Nb$_2$Ti$_2$CN$_2$ (Imm2, #44) by optB88-vdW → volume per atom 11.7 Å^3/atom
Ge$_2$S$_3$Se (Pm, #6), +1% (100) biaxial strain by rVV10 → volume per atom 21.5 Å^3/atom
VWRhAg (Pmmm, #47) by MACE-MPA-0 (machine-learned potential) (remark: doubtful: it relaxed to a cell whose proportions differ from the given one's by over 8%) → volume per atom 15.0 Å^3/atom
MgHg$_3$RhNi (C2/m, #12), under 12 GPa pressure by r²SCAN+rVV10 → volume per atom 17.8 Å^3/atom
Ti3Ga5 (Pmmm) by PET-MAD-S 1.6 (machine-learned potential) → volume per atom 15.5 Å^3/atom
Sc6O (P-31m), at 1 GPa by HSE06 → volume per atom 20.8 Å^3/atom
NbRu$_2$Mo$_5$ (I4/mmm, #139) by PET-OMAD-S (machine-learned potential) → volume per atom 15.1 Å^3/atom
Nb$_4$Ir (I4/m, #87) by SOGGA11 → volume per atom 16.9 Å^3/atom